Task: estimate the r²SCAN result for W4NiGaS8 (tungsten nickel gallium sulfide) (F-43m, cubic).
Answer: Poisson's ratio (Hill average) 0.358, longitudinal speed of sound in a polycrystal 5.085 km/s, transverse speed of sound in a polycrystal 2.392 km/s and elastic Debye temperature 310.2 K

Q: What does PBEsol+D3(BJ) give for B1 cesium hydride?
A: The Poisson's ratio (Hill average) is 0.211, the longitudinal speed of sound in a polycrystal is 2.411 km/s, the transverse speed of sound in a polycrystal is 1.459 km/s and the elastic Debye temperature is 157.2 K.

Q: What does r²SCAN give for MnV5Cr2 (I4/mmm) (remark: doubtful)?
A: The Poisson's ratio (Hill average) is 0.424.

Task: estimate the r²SCAN result for Cs2WI6 (Fm-3m).
Answer: Poisson's ratio (Hill average) 0.280, longitudinal speed of sound in a polycrystal 1.897 km/s, transverse speed of sound in a polycrystal 1.050 km/s and elastic Debye temperature 99.49 K

Q: What does GGA-PBEsol give for pseudocubic Si3P4 (P-43m, cubic)?
A: The Poisson's ratio (Hill average) is 0.197, the longitudinal speed of sound in a polycrystal is 7.420 km/s, the transverse speed of sound in a polycrystal is 4.556 km/s and the elastic Debye temperature is 569.2 K.

Q: What does r²SCAN give for the Fe-Pd compound Fe7Pd (Pmmm, orthorhombic)?
A: The Poisson's ratio (Hill average) is 0.331, the longitudinal speed of sound in a polycrystal is 5.686 km/s, the transverse speed of sound in a polycrystal is 2.860 km/s and the elastic Debye temperature is 413.6 K.

Task: estimate the r²SCAN result for L12 HfPt3 (Pm-3m).
Answer: Poisson's ratio (Hill average) 0.294, longitudinal speed of sound in a polycrystal 4.599 km/s, transverse speed of sound in a polycrystal 2.484 km/s and elastic Debye temperature 327.3 K

Task: estimate the LDA result for the Co-Cu compound CoCu3 (P4/nmm, tetragonal).
Answer: Poisson's ratio (Hill average) 0.332, longitudinal speed of sound in a polycrystal 5.585 km/s, transverse speed of sound in a polycrystal 2.802 km/s and elastic Debye temperature 425.1 K

Q: What does GGA-PBEsol give for Sr2LuFeO6 (strontium lutetium iron oxide) (Fm-3m, cubic)?
A: The Poisson's ratio (Hill average) is 0.294, the longitudinal speed of sound in a polycrystal is 6.250 km/s, the transverse speed of sound in a polycrystal is 3.374 km/s and the elastic Debye temperature is 482.6 K.

Q: What does r²SCAN give for Ba4Ni (Pm-3m)?
A: The Poisson's ratio (Hill average) is 0.244, the longitudinal speed of sound in a polycrystal is 2.456 km/s, the transverse speed of sound in a polycrystal is 1.430 km/s and the elastic Debye temperature is 127.5 K.

Q: What does HSE give for LiNbRhAl (F-43m)?
A: The Poisson's ratio (Hill average) is 0.259, the longitudinal speed of sound in a polycrystal is 6.632 km/s, the transverse speed of sound in a polycrystal is 3.784 km/s and the elastic Debye temperature is 517.6 K.

Q: What does r²SCAN give for the Ta-Ru-Pd compound TaRuPd4 (F-43m, cubic) (on the lattice of TaRuNi4)?
A: The Poisson's ratio (Hill average) is 0.349, the longitudinal speed of sound in a polycrystal is 7.743 km/s, the transverse speed of sound in a polycrystal is 3.728 km/s and the elastic Debye temperature is 545.6 K.

Task: estimate the HSE result for the Cr-Sn compound Cr3Sn (Pm-3n, cubic).
Answer: Poisson's ratio (Hill average) 0.319, longitudinal speed of sound in a polycrystal 6.422 km/s, transverse speed of sound in a polycrystal 3.313 km/s and elastic Debye temperature 467.7 K

Task: estimate the LDA result for Hg3SnS4 (mercury tin sulfide) (Pm-3m, cubic).
Answer: Poisson's ratio (Hill average) 0.346, longitudinal speed of sound in a polycrystal 4.029 km/s, transverse speed of sound in a polycrystal 1.957 km/s and elastic Debye temperature 240.4 K

Task: estimate the WC result for spinel cadmium aluminate (at 4 GPa).
Answer: Poisson's ratio (Hill average) 0.354, longitudinal speed of sound in a polycrystal 7.396 km/s, transverse speed of sound in a polycrystal 3.516 km/s and elastic Debye temperature 538.8 K

Q: What does r²SCAN give for half-Heusler LiInGe (F-43m, cubic)?
A: The Poisson's ratio (Hill average) is 0.179, the longitudinal speed of sound in a polycrystal is 4.557 km/s, the transverse speed of sound in a polycrystal is 2.850 km/s and the elastic Debye temperature is 338.6 K.

Q: What does GGA-PBEsol give for PbIn2O4 (lead indium oxide) (Fd-3m, cubic) (on the lattice of CaIn2O4)?
A: The Poisson's ratio (Hill average) is 0.443, the longitudinal speed of sound in a polycrystal is 4.838 km/s, the transverse speed of sound in a polycrystal is 1.544 km/s and the elastic Debye temperature is 216.4 K.

Task: estimate the LDA result for KBaAs (potassium barium arsenide) (F-43m, cubic) (on the lattice of KBaSb).
Answer: Poisson's ratio (Hill average) 0.208, longitudinal speed of sound in a polycrystal 2.792 km/s, transverse speed of sound in a polycrystal 1.696 km/s and elastic Debye temperature 159.1 K

Task: estimate the HSE result for Li2CaGe (Fm-3m).
Answer: Poisson's ratio (Hill average) 0.207, longitudinal speed of sound in a polycrystal 5.217 km/s, transverse speed of sound in a polycrystal 3.170 km/s and elastic Debye temperature 397.8 K

Q: What does r²SCAN give for K2PdF6 (Fm-3m)?
A: The Poisson's ratio (Hill average) is 0.292, the longitudinal speed of sound in a polycrystal is 3.330 km/s, the transverse speed of sound in a polycrystal is 1.805 km/s and the elastic Debye temperature is 241.8 K.

Task: estimate the vdW-DF2 result for cubic perovskite BaNbO3 (Pm-3m) (at 2 GPa).
Answer: Poisson's ratio (Hill average) 0.271, longitudinal speed of sound in a polycrystal 6.668 km/s, transverse speed of sound in a polycrystal 3.740 km/s and elastic Debye temperature 507.1 K

Task: estimate the r²SCAN result for HfSb (P213).
Answer: Poisson's ratio (Hill average) 0.277, longitudinal speed of sound in a polycrystal 4.204 km/s, transverse speed of sound in a polycrystal 2.334 km/s and elastic Debye temperature 275.9 K

Task: estimate the optB86b-vdW result for Ta7Ir (Im-3m).
Answer: Poisson's ratio (Hill average) 0.387, longitudinal speed of sound in a polycrystal 4.112 km/s, transverse speed of sound in a polycrystal 1.763 km/s and elastic Debye temperature 229.4 K

Task: estimate the LDA result for Rh7Ag (Fm-3m).
Answer: Poisson's ratio (Hill average) 0.294, longitudinal speed of sound in a polycrystal 6.130 km/s, transverse speed of sound in a polycrystal 3.308 km/s and elastic Debye temperature 460.6 K